Computed values

- orthorhombic HfO2 (space group Pca21), (Sc_{Hf}–Mg_{Hf}) defect complex, charge 0, spin 1/2, about C1 symmetry, nucleus: Sc with 6 O at 2.02 to 2.26 Å, part of the defect, 4.17 Å from the atom with the most spin: PBEsol on HSE06 geometries (remark: a lower, rearranged state exists; the electron may be partly the host's own) spin density integrated over the atom's Voronoi cell 0.001 electrons
- cubic C (space group Fd-3m), Y_{C}, net spin 1 μB at charge 0 and 0 μB at charge -1: HISS (remark: such values missed their lab check) PL FWHM (0 K, electron capture, initial charge 0) 0.22 eV, full width at half maximum of the emission band at 0 K for hole capture at charge -1 0.09 eV